Simulation summary

With RPBE//r²SCAN+rVV10, we obtain for the etch step (*Ge)2(*GeH)GeH + H2(g) → (*Ge)(*GeH)GeH2 + *GeH (H2 breaking the Ge-Ge back bond) on (2×1) Ge(100) with one hydrogen atom chemisorbed on each atom of the surface dimers (cell area 1.28 nm²) (remark: not checked against measurements) an adsorption energy ΔE$_{ads}$ of the unreacted species (more negative = more strongly bound) of 0.07 eV and a reaction energy ΔE$_r$ (product relative to isolated reactants) of 0.98 eV.

Calculations on the etch step (*O)Si(OH)3 + H2O(g) → *OH + Si(OH)4(g) (H2O breaking the last Si-O back bond, with a neighbouring group of the surface as the proton's relay; once the site has reacted with 2 H2O) on amorphous SiO2 with 4.1 OH per nm² (at the Si that starts bonded to O at 1.62, O at 1.63, O at 1.63 and O at 1.63 Å, whose 1.63 Å bond breaks, 1.45 nm² cell) with HSE06-D3(BJ)//r²SCAN+rVV10 with a ωB97M-V cluster correction (remark: not checked against measurements; one patch of a glass that a learned potential made; one site of one small amorphous model; the surface is metastable, as it has a lower form) yield an adsorption energy ΔE$_{ads}$ of the unreacted species (more negative = more strongly bound) of -0.69 eV, a ΔE$_{rxn}$ with reactants and products at infinite separation of 0.81 eV, a reaction energy from separated reactants to adsorbed products of -0.12 eV and an energy required to desorb the volatile reaction product of 0.93 eV.